Calculated properties

With DFT-PBEsol, we obtain for Al₃As₂P (space group No. 119) (lattice parameters set to Ga₃PAs₂ values) (remark: doubtful) an electron effective mass m* of 0.31 m₀.

With PBE+D3(BJ), we obtain for Bi2Sb2S3Te3 (space group R3m) (remark: doubtful: the k-points may have missed a band edge, or a crossing of bands) an electron effective mass m* of 0.58 m₀.

Calculations on ilmenite-type magnesium metastannate (space group No. 148) with DFT-r2SCAN yield an electron effective mass m* of 0.33 m₀.

Calculations on SSe₃Sn₂ (space group No. 164) (at 0.5 gigapascals) with PBE+D3 yield an electron effective mass m* of 0.31 m₀.

Calculations on Mg₂O₃Zn (space group No. 164) with DFT-PBE yield an electron effective mass m* of 0.33 m₀.

With DFT-PBEsol, we obtain for C₂GaV (space group No. 186) an electron effective mass m* of 0.63 m₀.

Calculations on TiSi2C3 (space group P3m1) (-2.25% biaxial strain in the (0001) plane, other dimensions held) with DFT (LDA) yield an electron effective mass m* of 0.87 m₀.

With vdW-DF-cx, we obtain for ZnSnO2 (space group P4mm) (at 6 GPa) (remark: doubtful) an electron effective mass m* of 0.43 m₀.

With GLLB-SC, we obtain for GeHf₅N₈ (space group No. 6) (remark: doubtful) an electron effective mass m* of 0.45 m₀.

With DFT-PBE, we obtain for KLaSn2O6 (space group P4/mmm) an electron effective mass m* of 0.19 m₀.

Calculations on a two-dimensional structure of CdO₂Pb with MS2 yield an electron effective mass m* of 0.67 m₀.

Calculations on vacancy-ordered double perovskite cesium hexachlorotitanate (at 6 gigapascals) with TASK yield an electron effective mass m* of 2.32 m₀.

With GLLB-SC, we obtain for CdZnS2 (space group P3m1) (+1.5% uniaxial strain along [1-100], other dimensions held) an electron effective mass m* of 0.18 m₀.

Calculations on AlGaN₂ (space group No. 156) (biaxially strained by -0.5% in the (0001) plane) with DFT-r2SCAN yield an electron effective mass m* of 0.24 m₀.

With GLLB-SC, we obtain for Al₂Ga₅InN₈ (space group No. 119) (biaxially strained by +1% in the (001) plane) an electron effective mass m* of 0.20 m₀.

With PBE+D3(BJ), we obtain for B₂Cl₈Mg (space group No. 164) an electron effective mass m* of 0.74 m₀.